Simulation summary

Neutral interstitial oxygen (O_i) in ordered Mg2Sn0.5Si0.5O4 (space group C2/m, no. 12) (28-atom supercell, elemental reference states) was studied in optB88-vdW (remark: doubtful: it includes the strain energy of another functional's geometry), where its formation energy E_f equals 1.39 eV.
an ordered RuGe0.2Si0.8(110) slab (space group P4/mmm, no. 123) (t_film = 8.3 Å) was studied in PET-OMAD-S (machine-learned potential), where its surface energy γ equals 1.68 J/m².
In substituting for Ru in Ru2B3 (space group P63/mmc) (1 in 16) was studied in SOGGA11, where its electronic DOS in a window of about ±0.4 eV centered on the Fermi energy equals 0.248 states/eV per atom.
A thin (10-10)-oriented layer of Bi5 Ge1 Pt3 (thickness ≈ 11 Å, indices referred to the ordered cell, Sn substituted for the outermost Bi) was studied in HISS+SOC, where its computed band gap equals 0.00 eV.
The (001) surface of Mn5Co6Si (space group Immm) (5.9 Å film) was studied in hybrid DFT (HSE06) (remark: doubtful: it includes the strain energy of another functional's geometry), where its surface energy γ equals 1.92 J/m².
A neutral tin vacancy (VSn) in Au9 Ba3 Sn2 (space group C2/m, no. 12) (28-atom supercell, elemental reference states) was studied in hybrid DFT (HSE06) (remark: doubtful: it includes the strain energy of another functional's geometry), where its formation energy E_f equals 1.02 eV.
an Ir1 Ni1 Si1(110) slab (space group F-43m, no. 216) (t_film = 7.7 Å) was studied in BLYP, where its electronic DOS in a window of about ±0.2 eV centered on the Fermi energy equals 0.635 states/eV per atom.
Within DFT (r2SCAN), the (100) surface of ScRuCoP2 (space group I-4m2) (3.8 Å film) (remark: doubtful) is found to have an electronic DOS in a window of about ±0.2 eV centered on the Fermi energy of 0.426 states/eV per atom.
Within r²SCAN+D4, neutral interstitial gallium (Ga_i) in ordered GaTe0.375Se0.125S0.5 (space group P1, no. 1) (32-atom supercell, elemental reference states) is found to have a formation energy E_f of 1.72 eV.
Within hybrid DFT (HSE06), an Au1 Bi1 Sn1(110) slab (space group F-43m, no. 216) (t_film = 4.8 Å) is found to have a WF of 4.24 eV.
a Hf3 Mg3 Zr1(0001) slab (space group P63/m, no. 176) (t_film = 9.9 Å) was studied in N12, where its electronic DOS in a window of about ±0.2 eV centered on the Fermi energy equals 1.017 states/eV per atom.
Samarium at the yttrium position (SmY) in Ga1 Sc1 Y1 (space group P4/nmm, no. 129) (on 1 of 8 sublattice sites) was studied in DFT-PBEsol, where its spin polarization around the Fermi energy equals 28.69 % and its largest on-site spin moment equals 5.664 μB.
Rhenium at the aluminum position (ReAl) in B8 AlP (on 1 of 24 sublattice sites) was studied in DFT-PBEsol, where its electronic DOS in a window of about ±0.4 eV centered on the Fermi energy equals 0.246 states/eV per atom.
Neutral antisite selenium on the platinum sublattice (SePt) (site 1 of 5) in ordered PtS0.2Se1.6Te0.2 (space group P3m1, no. 156) (45-atom supercell, elemental reference states) was studied in PET-MAD-S 1.6 (machine-learned potential) (remark: doubtful: it includes the strain energy of another functional's geometry), where its formation energy E_f equals 2.26 eV.
Neutral antisite carbon on the nickel sublattice (CNi) in C1 Co2 Ni1 Sc1 (space group P4/mmm, no. 123) (30-atom supercell, elemental reference states) was studied in r²SCAN+rVV10, where its formation energy E_f equals 1.31 eV.
Rhodium at the palladium position (RhPd) in Ca2 H4 Pd1 (space group I4/mmm, no. 139) (on 1 of 5 sublattice sites) was studied in TASK, where its computed largest spacing between adjacent energy levels near the Fermi level equals 0.359 eV and its computed HOMO-LUMO energy gap ΔEHL equals 0.000 eV.
a Mg1 Ti1 Zn1(100) slab (space group P4/nmm, no. 129) (t_film = 7.9 Å) was studied in r²SCAN+D3(BJ), where its WF equals 3.57 eV.
Within DFT (r2SCAN), a thin (001)-oriented layer of Ru6 Ti5 W1 (around 13 Å thick, {110} surface in the parent cubic setting, substitutional Rh on the outermost Ru sites) is found to have a WF of 4.41 eV.
Within r²SCAN+rVV10, an isolated sheet of Nb1 Ni2 Se1 Te2 (space group P21/m, no. 11) (2-layer) is found to have a WF of 4.82 eV.
A neutral iron vacancy (VFe) in Fe1 Ni3 Pt4 (space group I4/mmm, no. 139) (periodic cell with 32 atoms) was studied in PBEsol+DMFT, where its maximum dynamically screened moment of a d shell in the paramagnetic state equals 2.833 μB and its largest instantaneous d-shell magnetic moment equals 2.996 μB.
Antimony at the arsenic position (SbAs) in As2 Ca1 Ru2 (space group I4/mmm, no. 139) (on 1 of 10 sublattice sites) was studied in mBEEF, where its electronic DOS in a window of about ±0.4 eV centered on the Fermi energy equals 0.327 states/eV per atom.
Within hybrid DFT (HSE06), ordered In0.25Al0.75P (space group Cm, no. 8) is found to have a smallest interatomic separation of 2.347 Å.
Within DFT-PBEsol, Ti1 V1 (space group P4/nmm, no. 129) (remark: without LO-TO splitting) is found to have a highest phonon wavenumber at q = 0 (without LO–TO splitting) of 256 1/cm.
Within DFT (r2SCAN), an ordered Zr0.5Ti0.5N(010) slab (space group C2/m, no. 12) (t_film = 7.8 Å) is found to have a WF of 3.08 eV.
Bromine at the selenium position (BrSe) in a sheet of Pt1 S1 Se1 (on 1 of 12 sublattice sites) was studied in DFT (r2SCAN), where its a-axis lattice constant equals 3.621 Å, its thickness between the outermost atoms equals 2.887 Å, its doped-site bond distance d_avg, averaged over the 3 nearest neighbours equals 2.676 Å and its relative change in area per atom equals 0.035 %.
Within vdW-DF, an isolated sheet of S1 Se1 Zr1 (space group P2/m, no. 10) (2-layer) is found to have a CBM effective mass of 0.41 m₀.
A neutral Sc vacancy (14-fold site) in Sc4CSb2 (space group I4/mmm) (35-atom cell, from the pure elements) was studied in r²SCAN+D3(BJ)-ATM, where its formation energy E_f equals 1.92 eV.
a K2 Na2 O4 Th1(001) slab (space group C2/m, no. 12) (t_film = 21.3 Å) was studied in rMS-RPBEl, where its electron affinity (EA) equals 0.79 eV.
Tellurium at the iodine position (TeI) in Al1 H6 I1 O4 (space group C2/c, no. 15) (on 1 of 4 sublattice sites) was studied in AM05, where its net magnetic moment of the simulation cell (spin only) equals 1 μB and its largest on-site spin moment equals 0.440 μB.
A (100) film of Mo2CoB2 (about 11 Å thick, with Rh for the outermost Co) was studied in DFT-PBEsol, where its electronic DOS in a window of about ±0.2 eV centered on the Fermi energy equals 0.709 states/eV per atom.
Bi1 La1 O6 Pb1 Sn1 (space group R3, no. 146) was studied in DFT (r2SCAN), where its CBM effective mass equals 0.84 m₀.
Within DFT-PBEsol, an Al1 Ni4(001) slab (space group Imma, no. 74) (t_film = 11.9 Å) is found to have a surface energy γ of 2.45 J/m².